First-principles data

When Ti2InC (P63/mmc) is measured, the density is 6.2 g/cm³ (theoretical density from lattice parameters). Calculations on Ti2InC MAX phase with r2SCAN yield a density of 6.15 g/cm³, an energy above competing phases of -43 meV/atom, a cohesive energy of 5.64 eV/atom and a states at Fermi level of 0.28 per eV per atom.

Calculations on CaMnO3 in I4/mcm with r2SCAN+U yield a density of 4.61 g/cm³ and an energy above competing phases of 27 meV/atom.

With r2SCAN, we obtain for VMnB in Cmcm a density of 6.14 g/cm³, an energy above competing phases of 81 meV/atom, a cohesive energy of 5.23 eV/atom and a states at Fermi level of 0.55 per eV per atom.

Experimentally, Li2O (CaF2 type, Fm-3m) has a density of 2.013 g/cm³. Experimentally, Li2O (Fm-3m) has a cohesive energy of 3.99 eV per atom (atomization enthalpy at 298 K, from measured heats, thermochemical cycle). Calculations on anticotunnite lithium oxide with PBE yield a density of 2.10 g/cm³, an energy above competing phases of 87 meV/atom and a cohesive energy of 3.87 eV/atom.

With r2SCAN, we obtain for Ni2MnSn in P4/mmm a density of 8.81 g/cm³, an energy above competing phases of 32 meV/atom, a cohesive energy of 4.17 eV/atom and a states at Fermi level of 0.45 per eV per atom.

Calculations on BaEu2NiO5 in Immm with r2SCAN+U yield a density of 7.52 g/cm³.

Calculations on RbLaHf2O6 in Cmmm (no spin) with r2SCAN+rVV10 yield a density of 8.06 g/cm³ and a cohesive energy of 7.11 eV/atom.

Calculations on LiMgAuSn in F-43m (no spin) with r2SCAN yield a density of 7.92 g/cm³, a cohesive energy of 2.91 eV/atom and a states at Fermi level of 0.13 per eV per atom.

With r2SCAN+rVV10, we obtain for K3Mn2OsH9 in P63/mmc a density of 4.06 g/cm³, an energy above competing phases of 129 meV/atom and a cohesive energy of 2.77 eV/atom.

With r2SCAN+rVV10, we obtain for KYSiSe4 in C2/m a density of 3.61 g/cm³, an energy above competing phases of 70 meV/atom and a cohesive energy of 4.34 eV/atom.

Calculations on Tl2AgCuTe2 in Pmn21 with r2SCAN yield a density of 8.53 g/cm³, an energy above competing phases of 34 meV/atom and a cohesive energy of 2.79 eV/atom.

Calculations on (H3O)H2SO4(HSO4)·H2O in P1 (no spin) with r2SCAN yield a density of 1.78 g/cm³ and a cohesive energy of 3.81 eV/atom.

With LDA, we obtain for KLaCu2As2 in P-3m1 a density of 5.81 g/cm³ and a states at Fermi level of 0.175 per eV per atom.

With r2SCAN+rVV10, we obtain for SrLuCuTe3 in Cmcm a density of 6.87 g/cm³, an energy above competing phases of -15 meV/atom and a cohesive energy of 4.39 eV/atom.

With r2SCAN, we obtain for NaCaGa2Sn2 in P63/mmc a density of 4.59 g/cm³, a cohesive energy of 2.95 eV/atom and a states at Fermi level of 0.19 per eV per atom.

With PBE, we obtain for Tm2MgPt2 in P4/mbm a density of 11.59 g/cm³ and a states at Fermi level of 0.57 per eV per atom.